{"formula": "Te-doped Si₃Ge (P-4m2, 1.5×10²¹ cm⁻³, 12.5% of Ge sites substituted)", "case": "ordered alloy, periodic array of neutral dopants, at the undoped r2SCAN lattice, no spin-orbit coupling", "xc": "TASK on r2SCAN geometries", "remark": "not checked against measurements", "energy of the conduction valley at 0.33 of the way from Γ to Z relative to the band edge (undoped host) [eV]": 0.254, "change on doping in the energy of the conduction valley at 0.33 of the way from Γ to Z relative to the band edge [eV]": 0.225}
{"formula": "Si₃Ge (P-4m2) with a substitutional As concentration of 7.5×10²⁰/cm³ (6.25% of Ge lattice sites)", "case": "ordered alloy, periodic array of neutral dopants, at the undoped r2SCAN lattice, no spin-orbit coupling", "xc": "HSE06 on r2SCAN geometries", "remark": "not checked against measurements", "energy of the conduction valley at 0.33 of the way from Γ to Z relative to the band edge (undoped host) [eV]": 0.179, "change on doping in the energy of the conduction valley at 0.33 of the way from Γ to Z relative to the band edge [eV]": 0.056}
{"formula": "Ga-doped Si₃Ge (P-4m2, 1.5×10²¹ cm⁻³, 12.5% of Ge sites substituted)", "case": "ordered alloy, periodic array of neutral dopants, at the undoped r2SCAN lattice, no spin-orbit coupling", "xc": "TASK on r2SCAN geometries", "remark": "not checked against measurements", "energy of the conduction valley at 0.33 of the way from Γ to Z relative to the band edge (undoped host) [eV]": 0.254, "change on doping in the energy of the conduction valley at 0.33 of the way from Γ to Z relative to the band edge [eV]": -0.028}
{"formula": "Si3Ge (P-4m2) with B on 4.17% of the Si sites (1.5×10²¹ cm⁻³)", "case": "ordered alloy, periodic array of neutral dopants, site beside 4 Si, at the undoped r2SCAN lattice, site symmetry -42m, no spin-orbit coupling", "xc": "HSE06 on r2SCAN geometries", "remark": "not checked against measurements; another form is close in energy, and other methods may prefer it", "energy of the conduction valley at 0.33 of the way from Γ to Z relative to the band edge (undoped host) [eV]": 0.180, "change on doping in the energy of the conduction valley at 0.33 of the way from Γ to Z relative to the band edge [eV]": 0.077}
{"formula": "Si₃Ge (P-4m2) doped with 7.5×10²⁰ cm⁻³ phosphorus (6.25% of the Ge sites)", "case": "ordered alloy, periodic array of neutral dopants, at the undoped r2SCAN lattice, no spin-orbit coupling", "xc": "HSE06 on r2SCAN geometries", "remark": "not checked against measurements", "energy of the conduction valley at 0.33 of the way from Γ to Z relative to the band edge (undoped host) [eV]": 0.179, "change on doping in the energy of the conduction valley at 0.33 of the way from Γ to Z relative to the band edge [eV]": 0.019}
{"formula": "Sn-doped Si₃Ge (P-4m2, 1.5×10²¹ cm⁻³, 12.5% of Ge sites substituted)", "case": "ordered alloy, periodic array of neutral dopants, at the undoped r2SCAN lattice, no spin-orbit coupling", "xc": "r²SCAN", "remark": "not checked against measurements", "energy of the conduction valley at 0.33 of the way from Γ to Z relative to the band edge (undoped host) [eV]": 0.189, "change on doping in the energy of the conduction valley at 0.33 of the way from Γ to Z relative to the band edge [eV]": 0.021}
{"formula": "Si₃Ge (P-4m2) with a substitutional Sn concentration of 2.5×10²⁰/cm³ (0.694% of Si lattice sites)", "case": "ordered alloy, periodic array of neutral dopants, site beside 2 Si and 2 Ge, at the undoped r2SCAN lattice, site symmetry mm2, no spin-orbit coupling", "xc": "TASK on r2SCAN geometries", "remark": "not checked against measurements; another form is close in energy, and other methods may prefer it", "energy of the conduction valley at 0.33 of the way from Γ to Z relative to the band edge (undoped host) [eV]": 0.254, "change on doping in the energy of the conduction valley at 0.33 of the way from Γ to Z relative to the band edge [eV]": -0.002}
{"formula": "P-4m2 Si₃Ge with 12.5% P substitution on the Ge sublattice (1.5×10²¹ cm⁻³)", "case": "ordered alloy, periodic array of neutral dopants, at the undoped r2SCAN lattice, no spin-orbit coupling", "xc": "HSE06 on r2SCAN geometries", "remark": "not checked against measurements", "energy of the conduction valley at 0.33 of the way from Γ to Z relative to the band edge (undoped host) [eV]": 0.180, "change on doping in the energy of the conduction valley at 0.33 of the way from Γ to Z relative to the band edge [eV]": 0.060}